We ran DFT (r2SCAN) on the vacancy-F pair (V_{O}–F_{O}) in alpha-alumina (total spin moment of 1 μB in the 0 charge state and 0 μB in the -1 charge state) (remark: this method missed its lab check) and found that its transition level above valence band (0/-1) is 6.39 eV and its transition level below conduction band (0/-1) is 0.76 eV.
When Re incorporated on the Al sublattice (Re_{Al}) in aluminum nitride (AlN) (total spin moment of 0 μB in the +4 charge state and 1 μB in the +3 charge state) is calculated with HISS (remark: an unsure charge correction; such values missed their lab check), the relaxation energy (charge +4, from the geometry of charge +3) is 0.83 eV, the Huang Rhys factor (charge +4, from the geometry of charge +3) is 13, the effective phonon energy (charge +4, along the +4/+3 configuration coordinate) is 59 meV, the relaxation energy (charge +3, from the geometry of charge +4) is 0.86 eV, the Huang Rhys factor (charge +3, from the geometry of charge +4) is 13 and the effective phonon energy (charge +3, along the +4/+3 configuration coordinate) is 59 meV.